Relaxed structures from a DFT study of a neutral As atom on N's site in clean AlN(0001)-2×2 with Al adatoms

They can include metastable forms, forms that only their symmetry keeps from distorting, and reference structures, such as a clean host or a free molecule. Many lattices were held, and may come from another functional. Learned potentials proposed many of the starting structures, and made any amorphous part.

A slab (63 Al, 1 As, 3 B, 9 F, 9 H and 59 N atoms), relaxed in r2SCAN+rVV10 with the first 45 atoms held:
144
Lattice="10.7519 0 0 -5.3759 9.3114 0 0 0 27.5" pbc="T T F"
F 0.502 0.077 6
F 2.504 1.078 6
F 7.746 1.948 6
F 5.878 3.181 6
F 7.88 4.182 6
F 2.37 5.052 6
F 0.502 6.285 6
F 2.504 7.286 6
F -3.006 8.156 6
B 1.792 0 6.457
B 7.168 3.104 6.457
B 1.792 6.208 6.457
H 7.168 0 6.987
H -0.896 1.552 6.987
H 4.48 1.552 6.987
H 1.792 3.104 6.987
H -0.896 4.656 6.987
H 4.48 4.656 6.987
H -3.584 6.208 6.987
H -0.896 7.76 6.987
H 4.48 7.76 6.987
N 1.792 0 7.997
N 7.168 0 7.997
N -0.896 1.552 7.997
N 4.48 1.552 7.997
N 1.792 3.104 7.997
N 7.168 3.104 7.997
N -0.896 4.656 7.997
N 4.48 4.656 7.997
N -3.584 6.208 7.997
N 1.792 6.208 7.997
N -0.896 7.76 7.997
N 4.48 7.76 7.997
Al 3.584 0 8.585
Al 8.96 0 8.585
Al 0.896 1.552 8.585
Al 6.272 1.552 8.585
Al -1.792 3.104 8.585
Al 3.584 3.104 8.585
Al 0.896 4.656 8.585
Al 6.272 4.656 8.585
Al -1.792 6.208 8.585
Al 3.584 6.208 8.585
Al -4.48 7.76 8.585
Al 0.896 7.76 8.585
N 3.591 -0.001 10.476
N 8.963 0.001 10.465
N 6.269 1.545 10.475
N 0.888 1.559 10.464
N -1.781 3.104 10.471
N 3.583 3.105 10.469
N 0.891 4.653 10.471
N 6.27 4.666 10.464
N -1.794 6.205 10.464
N 3.589 6.211 10.471
N 6.267 7.75 10.471
N 0.894 7.763 10.464
Al 1.782 0.002 11.069
Al -0.893 1.554 11.101
Al 4.481 1.551 11.095
Al 1.78 3.103 11.087
Al 7.172 3.113 11.069
Al -0.895 4.655 11.099
Al 4.487 4.666 11.087
Al 1.791 6.21 11.083
Al 7.165 6.206 11.101
Al -0.889 7.754 11.087
Al 4.481 7.758 11.099
Al 1.793 9.302 11.087
N 1.774 0.003 12.951
N -0.891 1.551 12.985
N 4.479 1.554 12.987
N 1.775 3.101 12.96
N 7.174 3.121 12.95
N -0.897 4.657 12.981
N 4.491 4.669 12.96
N 1.789 6.213 12.976
N 7.166 6.203 12.985
N -0.885 7.745 12.96
N 4.479 7.761 12.981
N 1.799 9.295 12.96
Al 6.311 1.554 13.534
Al 3.564 3.138 13.539
Al -1.813 9.279 13.534
Al 8.959 0.001 13.598
Al 0.901 1.551 13.617
Al 8.958 3.104 13.593
Al 0.897 4.657 13.593
Al 6.271 4.651 13.617
Al -1.792 6.209 13.598
Al 3.583 6.208 13.593
Al -4.479 7.762 13.593
Al 0.895 7.762 13.617
N 6.323 1.553 15.393
N 3.559 3.148 15.396
N -1.818 9.268 15.393
N 8.956 0.006 15.472
N 0.914 1.552 15.532
N 8.956 3.099 15.47
N 6.263 4.64 15.532
N 0.903 4.657 15.47
N -1.795 6.214 15.473
N 3.58 6.203 15.47
N -4.473 7.761 15.47
N 0.887 7.776 15.532
Al 4.48 1.552 15.769
Al 7.176 0.035 16.128
Al 9.844 1.553 16.097
Al 1.817 3.129 16.128
Al 7.177 3.071 16.129
Al 4.446 4.647 16.129
Al -0.896 4.656 16.073
Al -3.578 6.219 16.098
Al 1.798 6.197 16.099
Al -0.93 7.77 16.129
Al 4.48 7.76 16.073
Al -3.559 9.287 16.129
N -0.896 4.657 17.904
N 4.48 7.761 17.904
N -0.897 1.554 17.992
As 4.48 1.553 18.012
N 7.249 3.119 18.043
N 1.739 3.168 18.043
N 4.452 4.734 18.044
N -3.584 6.21 17.994
N 1.793 6.207 17.994
N -0.924 7.684 18.044
N -3.637 9.25 18.043
N 1.873 9.299 18.043
Al 0.901 1.553 18.405
Al 6.27 4.652 18.406
Al 0.894 7.765 18.405
Al -1.716 3.136 18.686
Al 0.831 4.707 18.686
Al -1.804 6.128 18.684
Al 3.573 6.29 18.687
Al 6.207 7.711 18.687
Al 3.66 9.283 18.684
Al 6.591 1.554 18.97
Al 3.425 3.381 18.97
Al -1.952 9.037 18.971
Al -0.898 4.658 20.537
Al 4.479 7.763 20.538
Al 4.48 1.555 20.616

A slab (63 Al, 1 As, 3 B, 9 F, 9 H and 59 N atoms), relaxed in r2SCAN+rVV10 with the first 45 atoms held:
144
Lattice="10.7519 0 0 -5.3759 9.3114 0 0 0 27.5" pbc="T T F"
F 0.502 0.077 6
F 2.504 1.078 6
F 7.746 1.948 6
F 5.878 3.181 6
F 7.88 4.182 6
F 2.37 5.052 6
F 0.502 6.285 6
F 2.504 7.286 6
F -3.006 8.156 6
B 1.792 0 6.457
B 7.168 3.104 6.457
B 1.792 6.208 6.457
H 7.168 0 6.987
H -0.896 1.552 6.987
H 4.48 1.552 6.987
H 1.792 3.104 6.987
H -0.896 4.656 6.987
H 4.48 4.656 6.987
H -3.584 6.208 6.987
H -0.896 7.76 6.987
H 4.48 7.76 6.987
N 1.792 0 7.997
N 7.168 0 7.997
N -0.896 1.552 7.997
N 4.48 1.552 7.997
N 1.792 3.104 7.997
N 7.168 3.104 7.997
N -0.896 4.656 7.997
N 4.48 4.656 7.997
N -3.584 6.208 7.997
N 1.792 6.208 7.997
N -0.896 7.76 7.997
N 4.48 7.76 7.997
Al 3.584 0 8.585
Al 8.96 0 8.585
Al 0.896 1.552 8.585
Al 6.272 1.552 8.585
Al -1.792 3.104 8.585
Al 3.584 3.104 8.585
Al 0.896 4.656 8.585
Al 6.272 4.656 8.585
Al -1.792 6.208 8.585
Al 3.584 6.208 8.585
Al -4.48 7.76 8.585
Al 0.896 7.76 8.585
N 3.593 0.003 10.469
N 6.266 1.546 10.471
N 0.895 1.564 10.468
N -1.782 3.106 10.469
N 3.582 3.106 10.465
N 0.895 4.648 10.471
N 6.263 4.662 10.469
N -1.791 6.206 10.465
N 3.589 6.203 10.469
N 0.894 7.762 10.469
N 6.266 7.753 10.472
N 3.585 9.31 10.465
Al 1.791 0.005 11.069
Al -0.89 1.556 11.086
Al 4.476 1.557 11.095
Al 1.792 3.107 11.106
Al 7.169 3.107 11.07
Al -0.887 4.653 11.095
Al 4.476 4.657 11.101
Al 1.793 6.203 11.083
Al 7.164 6.203 11.088
Al 4.475 7.748 11.093
Al -0.893 7.763 11.087
Al 1.787 9.308 11.088
N 1.79 0.01 12.951
N -0.887 1.554 12.961
N 4.47 1.566 12.975
N 1.797 3.11 12.992
N 7.171 3.11 12.953
N -0.881 4.656 12.975
N 4.471 4.653 12.983
N 1.794 6.2 12.974
N 7.166 6.2 12.965
N 4.468 7.741 12.972
N -0.893 7.764 12.963
N 1.788 9.305 12.966
Al -4.481 7.766 13.549
Al 3.579 0.005 13.573
Al 8.965 0.001 13.553
Al 0.901 1.558 13.597
Al 6.271 1.558 13.557
Al -1.788 3.104 13.572
Al 3.582 3.114 13.63
Al 6.261 4.648 13.587
Al 0.907 4.66 13.625
Al -1.787 6.209 13.561
Al 3.572 6.189 13.625
Al 0.898 7.745 13.587
N 3.58 0.008 15.45
N 8.973 0.003 15.416
N 6.277 1.556 15.425
N -1.784 3.104 15.45
N -1.791 6.213 15.427
N -4.484 7.773 15.413
N 0.902 1.561 15.485
N 3.584 3.118 15.528
N 6.257 4.645 15.473
N 0.909 4.663 15.526
N 3.566 6.177 15.532
N 0.895 7.741 15.473
Al 7.18 0 15.995
Al -3.59 6.218 15.996
Al 4.48 7.758 16.022
Al -0.895 1.549 16.074
Al 4.493 1.55 16.071
Al 7.177 3.096 16.055
Al -0.903 4.665 16.07
Al -0.907 7.764 16.054
Al -3.587 9.31 16.074
Al 1.789 3.098 16.163
Al 4.497 4.646 16.204
Al 1.775 6.217 16.204
N 7.195 0.006 17.845
N -3.592 6.234 17.845
N 4.57 1.509 17.918
N 9.777 1.505 17.948
N 7.205 3.082 17.938
N -0.977 4.712 17.918
N 4.475 7.749 17.866
N -0.932 7.78 17.937
N -3.585 9.219 17.947
N 4.614 4.689 18.16
N 1.755 6.34 18.16
Al 6.367 1.514 18.548
Al -1.87 6.271 18.546
Al 6.261 7.682 18.521
Al 3.523 9.263 18.518
Al 3.561 0.028 18.564
Al -1.755 3.098 18.565
Al 6.486 4.685 18.608
Al 0.816 7.96 18.608
As 1.767 3.059 18.713
Al 3.618 6.265 18.682
Al 0.587 1.016 18.899
Al 4.09 3.025 18.973
Al 0.576 5.054 18.973
Al 4.629 8.02 20.404
Al 4.877 1.018 20.508
Al -1.555 4.734 20.507

A slab (63 Al, 1 As, 3 B, 9 F, 9 H and 59 N atoms), relaxed in r2SCAN+rVV10 with the first 45 atoms held:
144
Lattice="10.7519 0 0 -5.3759 9.3114 0 0 0 27.5" pbc="T T F"
F 0.502 0.077 6
F 2.504 1.078 6
F 7.746 1.948 6
F 5.878 3.181 6
F 7.88 4.182 6
F 2.37 5.052 6
F 0.502 6.285 6
F 2.504 7.286 6
F -3.006 8.156 6
B 1.792 0 6.457
B 7.168 3.104 6.457
B 1.792 6.208 6.457
H 7.168 0 6.987
H -0.896 1.552 6.987
H 4.48 1.552 6.987
H 1.792 3.104 6.987
H -0.896 4.656 6.987
H 4.48 4.656 6.987
H -3.584 6.208 6.987
H -0.896 7.76 6.987
H 4.48 7.76 6.987
N 1.792 0 7.997
N 7.168 0 7.997
N -0.896 1.552 7.997
N 4.48 1.552 7.997
N 1.792 3.104 7.997
N 7.168 3.104 7.997
N -0.896 4.656 7.997
N 4.48 4.656 7.997
N -3.584 6.208 7.997
N 1.792 6.208 7.997
N -0.896 7.76 7.997
N 4.48 7.76 7.997
Al 3.584 0 8.585
Al 8.96 0 8.585
Al 0.896 1.552 8.585
Al 6.272 1.552 8.585
Al -1.792 3.104 8.585
Al 3.584 3.104 8.585
Al 0.896 4.656 8.585
Al 6.272 4.656 8.585
Al -1.792 6.208 8.585
Al 3.584 6.208 8.585
Al -4.48 7.76 8.585
Al 0.896 7.76 8.585
N 8.96 0 10.471
N 0.882 1.546 10.46
N 6.284 1.542 10.464
N -1.786 3.104 10.479
N 3.584 3.104 10.478
N 0.883 4.662 10.463
N 6.283 4.665 10.46
N -1.792 6.208 10.47
N 3.585 6.222 10.463
N 0.894 7.763 10.476
N 6.269 7.754 10.479
N -1.79 9.297 10.464
Al 1.791 0.003 11.09
Al 4.499 1.518 11.054
Al 9.853 1.553 11.106
Al 1.75 3.103 11.053
Al 7.166 3.106 11.089
Al -0.899 4.655 11.106
Al 4.502 4.691 11.053
Al -3.584 6.21 11.106
Al 1.792 6.207 11.093
Al -0.89 7.755 11.105
Al 4.483 7.762 11.107
Al 1.792 9.304 11.105
N 4.504 1.51 12.911
N 1.738 3.101 12.908
N 4.509 4.701 12.908
N 1.799 0.018 12.99
N 9.85 1.553 12.989
N 7.15 3.107 12.99
N -0.904 4.653 12.991
N -3.583 6.213 12.988
N 1.799 6.195 12.995
N -0.883 7.75 12.989
N 4.487 7.766 12.991
N 1.793 9.295 12.99
Al 3.581 3.109 13.282
Al 8.959 0.002 13.602
Al 6.271 1.54 13.607
Al 0.89 1.564 13.628
Al 8.944 3.101 13.606
Al 0.893 4.644 13.616
Al 6.265 4.667 13.628
Al -1.793 6.209 13.601
Al 3.596 6.205 13.616
Al 0.905 7.744 13.63
Al -4.469 7.772 13.607
Al -1.78 9.307 13.607
N 8.96 0.006 15.478
N 0.811 1.527 15.542
N 6.349 1.485 15.496
As 3.575 3.119 15.534
N 8.925 3.098 15.492
N 0.813 4.684 15.509
N 6.336 4.717 15.542
N -1.797 6.211 15.477
N 3.602 6.294 15.509
N 0.914 7.728 15.547
N -4.457 7.787 15.492
N -1.772 9.212 15.496
Al 1.818 0.015 16.134
Al 9.783 1.543 16.128
Al 7.143 3.089 16.134
Al -0.964 4.665 16.099
Al -3.539 6.266 16.128
Al -0.89 7.694 16.132
Al 4.506 7.824 16.099
Al 1.846 9.274 16.132
Al 4.638 1.278 16.228
Al 1.819 6.162 16.153
Al 1.476 3.12 16.304
Al 4.625 4.937 16.304
N -0.907 4.646 17.941
N 4.494 7.765 17.941
N 4.521 1.482 18.038
N 9.824 1.548 18.03
N 7.167 3.075 18.041
N -3.564 6.235 18.03
N -0.895 7.734 18.04
N -3.558 9.299 18.041
N 1.814 9.298 18.04
N 1.817 6.166 18.083
N 1.718 3.086 18.194
N 4.533 4.712 18.195
Al 0.906 7.743 18.494
Al 0.853 1.482 18.602
Al 6.355 4.659 18.602
Al -1.788 3.118 18.688
Al 3.608 3.063 18.668
Al -1.781 6.18 18.708
Al 6.258 7.764 18.689
Al 3.603 9.288 18.708
Al 6.287 1.526 18.768
Al 0.822 4.667 18.79
Al 3.612 6.277 18.79
Al -1.776 9.285 18.768
Al 4.489 1.537 20.548
Al -1.015 4.652 20.553
Al 4.544 7.861 20.553

A slab (63 Al, 1 As, 3 B, 9 F, 9 H and 59 N atoms), relaxed in r2SCAN+rVV10 with the first 45 atoms held:
144
Lattice="10.7519 0 0 -5.3759 9.3114 0 0 0 27.5" pbc="T T F"
F 0.502 0.077 6
F 2.504 1.078 6
F 7.746 1.948 6
F 5.878 3.181 6
F 7.88 4.182 6
F 2.37 5.052 6
F 0.502 6.285 6
F 2.504 7.286 6
F -3.006 8.156 6
B 1.792 0 6.457
B 7.168 3.104 6.457
B 1.792 6.208 6.457
H 7.168 0 6.987
H -0.896 1.552 6.987
H 4.48 1.552 6.987
H 1.792 3.104 6.987
H -0.896 4.656 6.987
H 4.48 4.656 6.987
H -3.584 6.208 6.987
H -0.896 7.76 6.987
H 4.48 7.76 6.987
N 1.792 0 7.997
N 7.168 0 7.997
N -0.896 1.552 7.997
N 4.48 1.552 7.997
N 1.792 3.104 7.997
N 7.168 3.104 7.997
N -0.896 4.656 7.997
N 4.48 4.656 7.997
N -3.584 6.208 7.997
N 1.792 6.208 7.997
N -0.896 7.76 7.997
N 4.48 7.76 7.997
Al 3.584 0 8.585
Al 8.96 0 8.585
Al 0.896 1.552 8.585
Al 6.272 1.552 8.585
Al -1.792 3.104 8.585
Al 3.584 3.104 8.585
Al 0.896 4.656 8.585
Al 6.272 4.656 8.585
Al -1.792 6.208 8.585
Al 3.584 6.208 8.585
Al -4.48 7.76 8.585
Al 0.896 7.76 8.585
N 6.266 1.545 10.477
N 0.892 1.559 10.484
N -1.793 3.115 10.464
N 3.597 3.106 10.457
N 0.887 4.662 10.464
N 6.268 4.662 10.473
N -1.791 6.206 10.47
N 3.592 6.21 10.477
N 6.263 7.74 10.463
N 0.892 7.766 10.472
N -1.77 9.31 10.463
N 3.575 9.301 10.457
Al -3.567 9.282 11.034
Al 4.48 1.551 11.109
Al 9.821 1.554 11.056
Al 1.808 3.134 11.056
Al 7.161 3.106 11.086
Al -0.894 4.653 11.109
Al 4.486 4.663 11.103
Al 1.794 6.214 11.086
Al 7.168 6.201 11.103
Al -0.891 7.756 11.103
Al 4.482 7.759 11.109
Al 1.783 9.31 11.103
N 9.812 1.55 12.917
N 1.815 3.141 12.917
N -3.562 9.273 12.904
N 7.158 0 12.985
N 4.463 1.553 13
N 7.157 3.103 12.975
N -0.888 4.643 13
N 4.485 4.665 12.985
N -3.576 6.198 12.984
N 1.798 6.217 12.976
N -0.891 7.748 12.985
N 4.488 7.774 12.999
Al 0.898 1.549 13.291
Al 8.948 0.011 13.614
Al 6.264 1.553 13.608
Al 3.58 3.12 13.615
Al 8.946 3.092 13.609
Al 0.913 4.662 13.61
Al 6.273 4.654 13.61
Al -1.787 6.199 13.613
Al 3.587 6.216 13.608
Al -4.463 7.756 13.609
Al 0.897 7.758 13.61
Al -1.798 9.295 13.609
N 6.251 1.552 15.493
N 8.868 3.126 15.495
N 3.649 3.172 15.498
N 0.924 4.747 15.496
N 6.272 4.656 15.507
N -1.781 6.189 15.495
N 3.595 6.227 15.493
N 6.3 7.67 15.495
N 0.897 7.759 15.507
N -1.727 9.243 15.495
N 3.493 9.29 15.497
As 0.897 1.552 15.58
Al 4.453 1.552 16.111
Al 7.109 3.108 16.132
Al -0.882 4.632 16.11
Al 4.514 4.706 16.132
Al 7.194 6.154 16.131
Al 1.819 6.262 16.132
Al -0.862 7.71 16.131
Al 4.494 7.783 16.111
Al 1.733 9.307 16.131
Al 9.5 1.553 16.286
Al 1.97 3.413 16.287
Al -3.405 9.003 16.287
N 4.465 1.552 17.949
N -0.887 4.642 17.948
N 4.489 7.773 17.948
N 7.167 0.005 18.033
N 7.167 3.098 18.033
N 4.477 4.66 18.034
N -3.578 6.209 18.033
N 1.798 6.206 18.034
N -0.899 7.756 18.033
Al 0.897 1.552 18.201
N 9.76 1.552 18.163
N 1.841 3.187 18.164
N -3.535 9.227 18.164
Al 6.273 4.656 18.534
Al 0.897 7.76 18.535
Al 6.249 1.552 18.699
Al -1.779 6.187 18.698
Al 3.597 6.229 18.7
Al 3.645 0.016 18.777
Al 3.645 3.087 18.776
Al -1.807 3.164 18.776
Al 0.852 4.699 18.777
Al 6.228 7.716 18.777
Al 3.57 9.251 18.775
Al 4.575 1.552 20.563
Al -0.944 4.737 20.562
Al 4.434 7.679 20.564

A slab (63 Al, 1 As, 3 B, 9 F, 9 H and 59 N atoms), relaxed in r2SCAN+rVV10 with the first 45 atoms held:
144
Lattice="10.7519 0 0 -5.3759 9.3114 0 0 0 27.5" pbc="T T F"
F 0.502 0.077 6
F 2.504 1.078 6
F 7.746 1.948 6
F 5.878 3.181 6
F 7.88 4.182 6
F 2.37 5.052 6
F 0.502 6.285 6
F 2.504 7.286 6
F -3.006 8.156 6
B 1.792 0 6.457
B 7.168 3.104 6.457
B 1.792 6.208 6.457
H 7.168 0 6.987
H -0.896 1.552 6.987
H 4.48 1.552 6.987
H 1.792 3.104 6.987
H -0.896 4.656 6.987
H 4.48 4.656 6.987
H -3.584 6.208 6.987
H -0.896 7.76 6.987
H 4.48 7.76 6.987
N 1.792 0 7.997
N 7.168 0 7.997
N -0.896 1.552 7.997
N 4.48 1.552 7.997
N 1.792 3.104 7.997
N 7.168 3.104 7.997
N -0.896 4.656 7.997
N 4.48 4.656 7.997
N -3.584 6.208 7.997
N 1.792 6.208 7.997
N -0.896 7.76 7.997
N 4.48 7.76 7.997
Al 3.584 0 8.585
Al 8.96 0 8.585
Al 0.896 1.552 8.585
Al 6.272 1.552 8.585
Al -1.792 3.104 8.585
Al 3.584 3.104 8.585
Al 0.896 4.656 8.585
Al 6.272 4.656 8.585
Al -1.792 6.208 8.585
Al 3.584 6.208 8.585
Al -4.48 7.76 8.585
Al 0.896 7.76 8.585
N 6.311 1.544 10.433
N 3.563 3.14 10.426
N -1.804 9.274 10.433
N 8.97 0.003 10.474
N 0.906 1.558 10.49
N -1.774 3.1 10.48
N 0.891 4.659 10.48
N 6.262 4.65 10.489
N -1.799 6.201 10.474
N 3.584 6.214 10.48
N 6.267 7.743 10.481
N 0.886 7.777 10.49
Al 4.482 1.55 10.844
Al 7.178 0.002 11.12
Al -0.882 1.553 11.116
Al 1.788 3.114 11.12
Al 7.18 3.101 11.101
Al -0.894 4.654 11.104
Al 4.474 4.665 11.12
Al 1.786 6.218 11.097
Al 7.16 6.196 11.116
Al -0.902 7.753 11.12
Al 4.481 7.758 11.105
Al -3.586 9.3 11.102
N -0.865 1.551 13.01
N 7.259 3.14 13.004
N 1.717 3.165 13.014
N -0.896 4.657 12.99
N 4.466 4.752 13.014
N 1.777 6.235 13.001
N 7.154 6.181 13.01
N -0.91 7.662 13.013
N 4.48 7.761 12.99
N -3.66 9.251 13.004
N 1.884 9.276 13.014
As 4.479 1.554 13.068
Al 0.924 1.551 13.649
Al -1.727 3.116 13.627
Al 6.26 4.632 13.649
Al 0.855 4.709 13.626
Al -1.815 6.146 13.631
Al 3.56 6.271 13.627
Al 6.231 7.71 13.627
Al 0.884 7.781 13.648
Al 3.65 9.301 13.631
Al 6.6 1.555 13.751
Al 3.42 3.389 13.757
Al -1.957 9.029 13.751
N 8.976 0.004 15.517
N -1.777 3.101 15.515
N 0.892 4.672 15.515
N -1.802 6.197 15.517
N 3.573 6.22 15.515
N 6.269 7.746 15.515
N 0.907 1.552 15.564
N 6.36 1.553 15.599
N 3.541 3.181 15.603
N 6.268 4.648 15.564
N 0.892 7.768 15.564
N -1.835 9.237 15.599
Al 4.481 1.553 16.053
Al -0.895 4.656 16.136
Al 4.481 7.76 16.136
Al 9.849 1.553 16.157
Al 1.768 3.132 16.196
Al 7.204 3.111 16.196
Al 4.469 4.692 16.196
Al -3.579 6.215 16.159
Al 1.797 6.201 16.159
Al -0.907 7.726 16.196
Al -3.607 9.285 16.196
Al 1.828 9.305 16.195
N 4.481 1.553 17.911
N -0.896 4.657 17.968
N 4.48 7.76 17.968
N 7.185 -0.001 18.09
N 9.839 1.553 18.062
N 1.783 3.118 18.091
N 7.186 3.106 18.091
N 4.474 4.672 18.091
N -3.575 6.223 18.063
N 1.801 6.193 18.066
N -0.902 7.746 18.091
N -3.593 9.299 18.091
Al 0.887 1.553 18.547
Al 6.278 4.664 18.548
Al 0.901 7.753 18.549
Al 3.605 0.035 18.704
Al 6.233 1.553 18.703
Al -1.768 3.131 18.744
Al 3.604 3.07 18.699
Al 0.861 4.664 18.746
Al -1.78 6.175 18.744
Al 3.596 6.242 18.746
Al 6.238 7.753 18.745
Al 3.608 9.286 18.743
Al 4.481 1.556 20.531
Al -0.898 4.656 20.566
Al 4.481 7.763 20.567

A slab (63 Al, 1 As, 3 B, 9 F, 9 H and 59 N atoms), relaxed in r2SCAN+rVV10 with the first 45 atoms held:
144
Lattice="10.7519 0 0 -5.3759 9.3114 0 0 0 27.5" pbc="T T F"
F 0.502 0.077 6
F 2.504 1.078 6
F 7.746 1.948 6
F 5.878 3.181 6
F 7.88 4.182 6
F 2.37 5.052 6
F 0.502 6.285 6
F 2.504 7.286 6
F -3.006 8.156 6
B 1.792 0 6.457
B 7.168 3.104 6.457
B 1.792 6.208 6.457
H 7.168 0 6.987
H -0.896 1.552 6.987
H 4.48 1.552 6.987
H 1.792 3.104 6.987
H -0.896 4.656 6.987
H 4.48 4.656 6.987
H -3.584 6.208 6.987
H -0.896 7.76 6.987
H 4.48 7.76 6.987
N 1.792 0 7.997
N 7.168 0 7.997
N -0.896 1.552 7.997
N 4.48 1.552 7.997
N 1.792 3.104 7.997
N 7.168 3.104 7.997
N -0.896 4.656 7.997
N 4.48 4.656 7.997
N -3.584 6.208 7.997
N 1.792 6.208 7.997
N -0.896 7.76 7.997
N 4.48 7.76 7.997
Al 3.584 0 8.585
Al 8.96 0 8.585
Al 0.896 1.552 8.585
Al 6.272 1.552 8.585
Al -1.792 3.104 8.585
Al 3.584 3.104 8.585
Al 0.896 4.656 8.585
Al 6.272 4.656 8.585
Al -1.792 6.208 8.585
Al 3.584 6.208 8.585
Al -4.48 7.76 8.585
Al 0.896 7.76 8.585
N 0.868 1.522 10.429
N 3.624 3.105 10.426
N 0.87 4.685 10.432
N 3.582 0.012 10.494
N 6.276 1.549 10.481
N -1.773 3.103 10.494
N 6.277 4.659 10.478
N -1.795 6.218 10.474
N 3.583 6.196 10.493
N 6.26 7.747 10.482
N 0.883 7.773 10.477
N 3.581 9.302 10.475
Al 1.788 3.102 10.84
Al 9.856 1.541 11.123
Al 4.491 1.555 11.121
Al 7.176 3.106 11.098
Al -0.898 4.666 11.12
Al 4.494 4.654 11.12
Al 1.78 6.219 11.101
Al 7.164 6.206 11.105
Al 4.474 7.749 11.117
Al -0.9 7.771 11.116
Al -3.598 9.306 11.105
Al 1.788 9.31 11.104
N 4.57 1.521 13.014
N 9.786 1.485 13.018
N 7.191 3.108 13.001
N -0.971 4.721 13.013
N 4.575 4.689 13.013
N 7.167 6.204 12.99
N 1.771 6.308 13.003
N 4.464 7.737 13.013
N -0.907 7.782 13.011
N -3.608 9.219 13.008
N 1.789 9.309 12.99
As 1.785 3.09 13.065
Al 3.566 0.02 13.629
Al 6.34 1.541 13.627
Al -1.77 3.101 13.629
Al 6.338 4.669 13.645
Al 3.566 6.183 13.632
Al -1.838 6.261 13.631
Al 6.253 7.695 13.627
Al 0.875 7.823 13.645
Al 3.535 9.263 13.632
Al 0.74 4.935 13.746
Al 0.732 1.266 13.79
Al 3.903 3.109 13.752
N 3.574 0.004 15.519
N 6.296 1.552 15.514
N -1.788 3.099 15.518
N -1.807 6.229 15.517
N 3.574 6.194 15.522
N 6.27 7.745 15.515
N 3.569 9.303 15.517
N 3.659 3.113 15.598
N 0.864 4.726 15.594
N 6.288 4.66 15.558
N 0.889 7.777 15.557
N 0.857 1.487 15.666
Al 1.804 3.127 16.084
Al 4.475 7.753 16.132
Al 7.174 0.014 16.169
Al 4.505 1.532 16.16
Al 9.797 1.542 16.198
Al 7.181 3.093 16.159
Al -0.927 4.669 16.159
Al 4.489 4.679 16.197
Al -3.578 6.222 16.17
Al 1.804 6.227 16.198
Al -0.914 7.767 16.158
Al -3.566 9.257 16.199
N 4.489 1.535 17.984
N 1.802 3.124 18.015
N -0.917 4.656 17.983
N 4.479 7.761 17.965
N 7.175 0.013 18.07
N 9.819 1.553 18.093
N 7.173 3.092 18.062
N 4.476 4.668 18.092
N -3.579 6.222 18.071
N 1.802 6.211 18.092
N -0.911 7.76 18.061
N -3.567 9.282 18.094
Al 0.897 1.557 18.43
Al 6.281 4.655 18.543
Al 0.889 7.768 18.544
Al 6.249 1.554 18.745
Al 3.594 3.075 18.704
Al 0.863 4.651 18.706
Al -1.782 6.19 18.744
Al 3.606 0.017 18.76
Al -1.791 3.133 18.759
Al 3.601 6.241 18.76
Al 6.234 7.754 18.753
Al 3.595 9.277 18.752
Al 4.483 1.569 20.553
Al -0.887 4.667 20.552
Al 4.476 7.757 20.572
